Computed values

amorphous InGaZnO<sub>4</sub> generated with a cooling rate of 3 K/ps, O atom (bonded to 2 Ga and 2 Zn at 1.89 to 2.30 Å), defect-free, melt-quenched sample 5 | r2SCAN with semicore states (remark: such values missed their lab check; a learned potential made the glass) | ¹⁷O quadrupole coupling constant (C_Q) 3.42 MHz